DFT results

Within r²SCAN+rVV10//rev-vdW-DF2, the reaction Rh(C2H4)2(Cp)* → Rh(cyclo[CCHCHCHCH])(C2H4)2* + H* on Rh(100) (remark: the same calculation in rev-vdW-DF2 missed its lab check; the barrier may be far too high, as the path may not begin at the reactant's lowest pose) is found to have a transition-state energy referenced to the vapour-phase reactant of -3.69 eV.
Within rev-vdW-DF2, Ru(dmbd)(CO)$_3$* → Ru(CH$_3$C(CH)C(CH$_2$)CH$_3$)(CO)$_3$* + H* on Ru(0001) + 7.5 NH/nm² (1.59 nm² cell, dmbd: 2,3-dimethylbutadiene) (remark: this method missed its lab check on clean surfaces' barriers; the layer has a lower arrangement that the search missed) is found to have a transition-state energy referenced to the vapour-phase reactant of -1.88 eV.
the cleavage of adsorbed N$_2$H$_4$ into 2 surface-bound NH$_2$ fragments on the (321) surface of molybdenum already carrying 1.8 acetylacetonate groups per square nanometer (1.67 nm² cell, acac: acetylacetonate) was studied in r²SCAN+rVV10//rev-vdW-DF2 (remark: the same calculation in rev-vdW-DF2 missed its lab check on clean surfaces' barriers; the layer has a lower arrangement that the search missed; any barrier to entering the layer is left out), where its transition-state energy referenced to the vapour-phase reactant equals -1.74 eV.
*Ir(CH$_2$CHCH$_2$)(CO)$_3$ → *Ir(CH$_2$CCH$_2$)(CO)$_3$ + *H on CH$_2$CHCH$_2$*-precovered Ir(211), 2.2 CH$_2$CHCH$_2$* nm⁻² (surface cell area 1.82 nm²) was studied in rev-vdW-DF2 (remark: this method missed its lab check on clean surfaces' barriers), where its transition-state energy referenced to the vapour-phase reactant equals -3.11 eV and its E$_{TS}$(covered) − E$_{TS}$(clean), both relative to the gas phase equals 0.83 eV.